Pt2 Rh5(001) surface [I4/mmm], 13.4 Å slab; SOGGA; DOS within ~0.2 eV of EF: 1.386 states/eV per atom
Hf2TaSi2 [P4/mbm], (100) surface, 16.9 Å film; PBEsol; DOS within ~0.2 eV of EF: 0.634 states/eV per atom
vanadium monoxide(100) surface [P4/nmm], 4.2 Å slab; r²SCAN+D3(BJ); DOS within ~0.2 eV of EF: 0.813 states/eV per atom
WC-type HfS [P-6m2]; PBEsol; DOS within ~0.2 eV of EF: 0.068 states/eV per atom
Pd3 Ru1 Sc4(110) surface [P4/mmm], 11.3 Å slab; PBEsol (remark: doubtful); DOS within ~0.2 eV of EF: 0.622 states/eV per atom
Ga1 La2 Ni2(100) surface [Cmmm], 3.9 Å slab; PBEsol; DOS within ~0.2 eV of EF: 0.876 states/eV per atom
Mo4 Pt1 Ta5(110) surface [P4/mmm], 6.8 Å slab; vdW-DF3-opt2 (remark: doubtful); DOS within ~0.2 eV of EF: 0.986 states/eV per atom
Cu2 Sn3(0001) surface [P63/mmc], 6.3 Å slab; BEEF-vdW; DOS within ~0.2 eV of EF: 0.635 states/eV per atom
Ba1 Hf1 P2 [R-3m]; LDA; DOS within ~0.2 eV of EF: 0.189 states/eV per atom; ⟨vF⟩: 5.349 10⁵ m/s
Fe1 Ni1 Ti4, (110) slab, thickness t ≈ 8 Å; WC; DOS within ~0.2 eV of EF: 1.124 states/eV per atom
Ag4 Cu1(001) surface [C2/m], 11.4 Å slab; BEEF-vdW; DOS within ~0.2 eV of EF: 0.299 states/eV per atom
La1 Ni1 Sc2(110) surface [P4/mmm], 9.2 Å slab; PBEsol; DOS within ~0.2 eV of EF: 1.137 states/eV per atom
C1 Hf2(110) surface [Fd-3m], 8.1 Å slab; HSE06; DOS within ~0.2 eV of EF: 0.705 states/eV per atom
In1 Pt8(100) surface [I4/mmm], 4.2 Å slab; HSE12s; DOS within ~0.2 eV of EF: 0.943 states/eV per atom
MgMnAu2, (110) film, about 9 Å thick, with Al for the outermost Mg; r²SCAN; DOS within ~0.2 eV of EF: 0.362 states/eV per atom; spin polarisation of the electronic states near the Fermi level: -21.70 %; maximum atom-resolved spin moment: 4.480 μB
Al3 Rh1 Sn2 Y3(10-10) surface [P-62m], 12.4 Å slab; r²SCAN; DOS within ~0.2 eV of EF: 0.428 states/eV per atom
Ti1 V2(110) surface [I4/mmm], 10.7 Å slab; r²SCAN+D3(BJ)-ATM; DOS within ~0.2 eV of EF: 1.512 states/eV per atom
Al2 Co3 Mg1 [P4/mmm]; PBEsol+SOC; DOS within ~0.2 eV of EF: 0.469 states/eV per atom
Mo1 Pd1 Ti2 [Fm-3m]; LDA; DOS within ~0.2 eV of EF: 0.494 states/eV per atom; ⟨vF⟩: 3.590 10⁵ m/s
Ag1 Bi1 Cl6 Cs1(100) surface [C2], 10.7 Å slab; HSEsol (remark: doubtful: the average over energy may be far from the value at the Fermi level itself, and can even change the other way); DOS within ~0.2 eV of EF: 0.411 states/eV per atom
Au3 Ca2 Y1(010) surface [Cmmm], 15.2 Å slab; HSE06; DOS within ~0.2 eV of EF: 0.572 states/eV per atom
Ag1 Ge1 Sc1 [P-6m2]; HISS; DOS within ~0.2 eV of EF: 0.130 states/eV per atom
As1 Sc5 Se5(100) surface [C2/m], 11.4 Å slab; r²SCAN; DOS within ~0.2 eV of EF: 0.534 states/eV per atom
Ag5 Mg1 Sr1(100) surface [I-4m2], 10.8 Å slab; PBEsol; DOS within ~0.2 eV of EF: 0.404 states/eV per atom